tetragonal GaCo<sub>4</sub>Fe<sub>3</sub> (space group P4/mmm, no. 123), neutral missing Fe atom (v<sub>Fe</sub>) (site 3 of 3), 32-atom host supercell, chemical potentials taken from the elemental phases | PET-OMat-S (machine-learned potential) | formation energy 2.07 eV
MgTe2 (space group Pnnm), Se substituting for Te, 1 in 32 | hybrid DFT (HSE06) (remark: doubtful: it includes the strain energy of another functional's geometry) | substitutional energy -0.28 eV
TiMoS3Se (space group R3m) | TM | electronic density of states near the Fermi level (within about 0.4 eV) 0.327 states/eV per atom
tetragonal CuAgSr<sub>2</sub>O<sub>4</sub> (space group P4/mmm, no. 123) | DFT (LDA) | V/N 13.3 A^3/atom
tetragonal Pd<sub>4</sub>LaP<sub>2</sub> (space group P4<sub>2</sub>/mnm, no. 136), Te-for-P substitution (Te<sub>P</sub>), substituted fraction x = 1/8 | PET-OMAD-S (machine-learned potential) | substitutional energy 0.76 eV
CoIn (space group P6/mmm), Mg substituting for In (site 2 of 2), 1 in 18 | DFT (r2SCAN) | electronic density of states near the Fermi level (within about 0.4 eV) 0.532 states/eV per atom | spin polarization near E<sub>F</sub> -45.72 % | largest single-site spin moment (m<sub>max</sub>) 1.711 μ_B
cubic Al<sub>2</sub>Ta<sub>3</sub>C(001) (space group P4<sub>1</sub>32, no. 213), 3.5-Å-thick slab | WC | work function φ 4.02 eV
triclinic Cu<sub>13</sub>Ni<sub>2</sub>(100) (space group P-1, no. 2), 8.1-Å-thick slab | vdW-DF2 (remark: doubtful: it includes the strain energy of another functional's geometry) | surface energy per unit area 1.40 J/m²
monoclinic BeP<sub>2</sub>(100) (space group P2<sub>1</sub>/c, no. 14), 7.9-Å-thick slab | DFT (LDA) | calculated VBM–CBM gap 0.95 eV
monoclinic GaIn<sub>2</sub>BiS<sub>6</sub>(010) (space group P2<sub>1</sub>/m, no. 11), 5.7-Å-thick slab | DFT-PBEsol | electron affinity (EA) 4.39 eV
trigonal RuCrMo<sub>2</sub>N<sub>4</sub> (space group P-3m1, no. 164) | MACE-MPA-0 (machine-learned potential) (remark: without LO-TO splitting) | maximum zone-center phonon frequency (no LO-TO splitting) 553 cm⁻¹
orthorhombic NiTiHfSi<sub>2</sub> (space group Pmc2<sub>1</sub>, no. 26) | HISS | calculated VBM–CBM gap 0.00 eV
monoclinic CuNi<sub>3</sub> (space group C2/m, no. 12), Fe-for-Ni substitution (Fe<sub>Ni</sub>) (next to 4 Cu and 8 Ni), substituted fraction x = 1/27 | DFT (r2SCAN) | electronic density of states near the Fermi level (within about 0.4 eV) 0.925 states/eV per atom | spin polarization near E<sub>F</sub> -66.82 % | net spin magnetization integrated over the cell 19.16 μ_B | largest single-site spin moment (m<sub>max</sub>) 3.116 μ_B
rhombohedral Cd<sub>4</sub>MgSe<sub>2</sub>Te<sub>3</sub> (space group R3m, no. 160) | SCAN | average electron effective mass 0.10 m0
trigonal Cu<sub>2</sub>UAs<sub>2</sub> (space group P-3m1, no. 164), P-for-As substitution (P<sub>As</sub>), substituted fraction x = 1/18 | DFT-PBEsol | substitutional energy -0.55 eV
trigonal AlWV(11-20) (space group P3m1, no. 156), 8.7-Å-thick slab | DFT (r2SCAN) | calculated VBM–CBM gap 0.00 eV
rhombohedral GaInSc<sub>2</sub>O<sub>6</sub> (space group R-3, no. 148) | AM05 | Hill shear modulus 65.40 GPa | VRH-averaged elastic modulus E 169.5 GPa | elastic stiffness constant C<sub>11</sub> 274.5 GPa | elastic stiffness constant C<sub>12</sub> 124.3 GPa | elastic stiffness constant C<sub>13</sub> 71.36 GPa | elastic stiffness constant C<sub>33</sub> 195.4 GPa
tetragonal NiRu<sub>2</sub>B<sub>2</sub> (space group P4/mbm, no. 127), Pt-for-Ni substitution (Pt<sub>Ni</sub>), substituted fraction x = 1/8 | DFT (r2SCAN) | lattice constant a 5.384 Å | c-axis lattice parameter 3.377 Å | average of the 4 shortest interatomic distances from the doping site 2.229 Å | relative change in volume per atom 1.646 %
monoclinic V<sub>3</sub>NbO<sub>8</sub> (space group Pm, no. 6), neutral missing vanadium atom (Va<sub>V</sub>) (site 1 of 3), 24-atom host supercell, chemical potentials taken from the elemental phases | DFT (r2SCAN) (remark: doubtful: it includes the strain energy of another functional's geometry) | formation energy 4.69 eV
hexagonal MnB<sub>2</sub> (space group P6/mmm, no. 191), Ga-for-B substitution (Ga<sub>B</sub>), substituted fraction x = 1/16 | PBEsol+DMFT | max. long-lived d moment (PM state) 1.509 μ_B | largest instantaneous d-electron local moment 2.345 μ_B
YSc2O4 (space group Cmcm), neutral Sc-on-Y antisite, 42-atom cell | r2SCAN+D3(BJ)-ATM | electronic density of states near the Fermi level (within about 0.4 eV) 0.234 states/eV per atom
monoclinic PbMgSe<sub>2</sub>(100) (space group C2/m, no. 12), 16.2-Å-thick slab | rVV10 | ionization potential 4.53 eV
tetragonal Ga<sub>3</sub>Rh<sub>2</sub>Ru (space group P4/mmm, no. 123), neutral missing Ga atom (v<sub>Ga</sub>) (14-fold site), 24-atom host supercell, chemical potentials taken from the elemental phases | PET-OMat-S (machine-learned potential) | formation energy 2.47 eV
vacancy-ordered double perovskite Rb2PtCl6 (space group Fm-3m), Sr substituting for Rb, 1 in 8 | DFT (r2SCAN) (remark: doubtful) | net spin magnetization integrated over the cell 0.250 μ_B | largest single-site spin moment (m<sub>max</sub>) 0.033 μ_B
orthorhombic Ti<sub>4</sub>PbCaBa<sub>2</sub>O<sub>12</sub> (space group Fmm2, no. 42) | DFT-PBEsol | V/N 12.3 A^3/atom
tetragonal In<sub>2</sub>Ba<sub>3</sub>O<sub>4</sub>S<sub>2</sub>(101) (space group I4/mmm, no. 139), 8.4-Å-thick slab | r2SCAN+D3(BJ)-ATM | surface energy per unit area 0.90 J/m²
orthorhombic Al<sub>4</sub>Au<sub>3</sub>IrLa<sub>2</sub> (space group C222, no. 21) | SOGGA | electronic density of states near the Fermi level (within about 0.4 eV) 0.583 states/eV per atom
cubic FeMnTi<sub>2</sub>(110) (space group Fm-3m, no. 225), 4.1-Å-thick slab | BEEF-vdW (remark: doubtful) | electronic density of states near the Fermi level (within about 0.2 eV) 1.276 states/eV per atom | spin polarization near E<sub>F</sub> -31.83 % | largest single-site spin moment (m<sub>max</sub>) 2.658 μ_B
tetragonal MgBa<sub>5</sub>(110) (space group P4/mmm, no. 123), 9.2-Å-thick slab | AM05 (remark: doubtful: it includes the strain energy of another functional's geometry) | surface energy per unit area 0.51 J/m²
PtCu2 (space group P-3m1), (10-10) surface, 11.6 Å film | DFT-PBEsol | surface energy per unit area 1.99 J/m²
YAgSSe (space group P21) | HSEsol | calculated max. energy gap near E<sub>F</sub> 1.853 eV | calculated energy gap between occupied and unoccupied states 1.853 eV
monoclinic BaSbGaS<sub>4</sub> (space group P2<sub>1</sub>/m, no. 11), Cd-for-Ga substitution (Cd<sub>Ga</sub>), substituted fraction x = 1/4 | N12 | calculated max. energy gap near E<sub>F</sub> 1.982 eV | calculated energy gap between occupied and unoccupied states 0.000 eV